| Compound | Symmetry | Functional | Result |
|---|---|---|---|
| YSc5Ag4 | P4/mmm | r2SCAN meta-GGA | E_f -0.19 eV/atom |
| MnP3 | Pnma, #62 | r2SCAN meta-GGA | Fermi-level density of states 0.40 per eV per atom |